{"formula": "Li2YScSe4", "sg": "P2/m", "xc": "r2SCAN", "r2SCAN E_g w/o SOC [eV]": 1.70}
{"formula": "BaPdH2Cl8", "sg": "P-1", "xc": "r2SCAN", "r2SCAN E_g w/o SOC [eV]": 1.49}
{"formula": "KSrNb2O6F", "sg": "Immm", "xc": "r2SCAN", "r2SCAN E_g w/o SOC [eV]": 2.41}
{"formula": "IrP3O9", "sg": "Cc", "xc": "r2SCAN", "r2SCAN E_g w/o SOC [eV]": 2.82}
{"formula": "KAsSeS", "sg": "Cc", "xc": "r2SCAN", "r2SCAN E_g w/o SOC [eV]": 1.78}
{"formula": "C12H8Cl2N2O5", "sg": "P-1", "xc": "r2SCAN", "r2SCAN E_g w/o SOC [eV]": 1.61}
{"formula": "C4H14CdCl4N2", "sg": "P21/c", "xc": "r2SCAN", "r2SCAN E_g w/o SOC [eV]": 4.15}
{"formula": "Cu2CdCl4", "sg": "P-42m", "xc": "r2SCAN", "r2SCAN E_g w/o SOC [eV]": 1.07}